Formula, Space group, System, Method, Remark, Result
β-gallium oxide, "C2/m, no. 12", "V_{Ga}-N_{O}, mean bond lengths 1.84 Å to the 4 O neighbours of the Ga site and 1.87 Å to the 3 Ga neighbours of the O site, net magnetization 1 μB at charge -1 and 0 μB at charge -2, metastable configuration of charge -2", HSE06, one charge is never the lowest (negative U); such energies were too low in their lab check, vertical electron photoionization energy of the defect in charge state -2 2.08 eV
β-silicon nitride, -, "point defect Nb_{Si}, charge 0, spin 1/2, about Cs symmetry, nucleus: Si with 4 N at 1.70 to 1.73 Å, 3.2 Å from the atom with the most spin", DD-PBE0 on HSE06 geometries, -, site spin magnetisation (Voronoi-cell integration) 0.007 electrons
Ga vacancy with added 3 H near the interface of SiO2 on the polar faces of GaN, -, "depth 3.3 Å in the GaN, Ga-polar (0001) face against SiO2, interface 1", r²SCAN, one site in one model; not checked against measurements, "total detachment energy of 3 H to free atoms at unchanged charge state 0 13.83 eV; binding energy w.r.t. 3 gas-phase H atoms (positive when bound), mid-gap Fermi level of GaN 13.24 eV; binding energy of 3 H atoms with respect to free atoms, positive for bound, Fermi level at the GaN conduction-band edge 10.19 eV"
first transition state in the aqueous cleavage of the Si-C bond of Si(OH)3-CH3 (a cluster model of a low-k organosilicate) by acid hydrolysis with H3O⁺, -, "no further explicit waters, etchant at 1 mol/L, direct path with no adduct; at this point: H transfer", ωB97M-V/SMD//B3LYP-D4, -, Si–C(leaving group) Wiberg bond index 0.49; partial charge on the central Si from IAO population analysis 1.94 e; IAO partial charge of the leaving carbon atom -0.94 e
IrAl, "Pm-3m, no. 221", point defect Sb_{Ir}, r²SCAN, not checked against measurements; the ideal crystal is unstable in this method; may not be converged with the cell's size, "Sb impurity formation energy, referenced to bulk Sb and bulk Ir 5.77 eV"
non-crystalline In–Ga–Zn oxide with [In]:[Ga]:[Zn] = 3:2:1, -, "O atom (bonded to 3 In and 1 Ga; 2.88 Å from the defect) at an O vacancy holding one H (charge +1; as H on metal; the missing O was bonded to 1 In, 1 Ga and 1 Zn; nearest metals Ga at 1.8 Å, In at 2.1 Å, Zn at 2.3 Å, Ga at 3.1 Å and In at 3.7 Å)", r²SCAN, "such values missed their lab check; a learned potential made the glass; the sign means little, as η is near 1", electric quadrupole coupling constant C_Q of the O-17 nucleus 1.62 MHz; asymmetry ηQ of the quadrupole coupling tensor 0.95
P diffusion along the Σ = 9 (114)[1-10] symmetric tilt boundary in body-centered cubic Mo, -, -, PBEsol, the same calculation in r2SCAN missed its lab check, E_seg relative to the most stable bulk Mo site (negative = bound) -1.97 eV
amorphous In-Ga oxide (In:Ga = 2:1), -, "In atom (bonded to 5 O and 1 H; to 6 O without the defect; 1.84 Å from the defect) at an O vacancy holding one H (charge -1; as H on metal; the missing O was bonded to 2 In and 1 Ga; nearest metals Ga at 1.6 Å, In at 1.9 Å, In at 2.4 Å, In at 3.1 Å and Ga at 3.1 Å)", LAK on r²SCAN geometries, "such values missed their lab check, which had only other elements; a learned potential made the glass; metals trap two of the electrons, and in HSE06 such forms are almost never as stable as charge +1", ¹¹⁵In NMR quadrupolar coupling parameter C_Q 234 MHz